DFT results

| Crystal | Space group | System | expt. | Method | Result |
|---|---|---|---|---|---|
| zirconium chloride | No. 121 | under 2 GPa pressure | ZrCl4 (P2/c) at ambient pressure: density = 2.8 g/cm³ (298 K) | HSE06+D3 | lattice constant a 5.205 Å; lattice constant c 10.41 Å; density 2.744 g/cm³; mean distance to the nearest neighbour 2.309 Å; shortest distance from Cl to its first shell of neighbours 2.309 Å; longest distance from Cl to its first shell of neighbours 2.309 Å |
| HfZrAsP | No. 187 | - | - | r²SCAN | lattice constant a 3.736 Å; lattice constant c 12.63 Å; density 8.169 g/cm³; mean distance to the nearest neighbour 2.624 Å |